When the reaction GaCH3* → Ga* + CH3* (decomposition of an adsorbed fragment; the group's CH3 moves to a surface Ge atom that is three or more bonds from its site) bridging neighbouring atoms of two dimers in one row (Ge and Ge) on Ge(001)-(2×1), bare except at the reaction site (2.56 nm² surface cell) is calculated with HSE06-D3(BJ)//r²SCAN+rVV10 (remark: r2SCAN+rVV10 missed its lab check on barriers), the activation barrier is 0.79 eV and the reverse barrier is 1.06 eV.

When the Zn_In–Si_In pair in bixbyite In2O3 (charge +1, spin 1/2, on the In site with 6 O at a mean 2.19 Å and the In site with 6 O at a mean 2.19 Å, about C1 symmetry, nucleus: In with 6 O at 2.14 to 2.41 Å, 2.19 Å from the atom with the most spin) is calculated with r²SCAN on HSE06 geometries (remark: a lower, rearranged state exists), the quadrupole coupling eQVzz/h of ¹¹⁵In is 197 MHz and the net spin on the atom (in its Voronoi cell) is -0.003 electrons.